hexagonal N2NbV (P-6) by DFT-PBEsol -> N(E) within ~0.4 eV of E_F 0.240 states/eV per atom
orthorhombic GeMoSi3W (Amm2) by DFT-r2SCAN -> N(E) within ~0.4 eV of E_F 0.128 states/eV per atom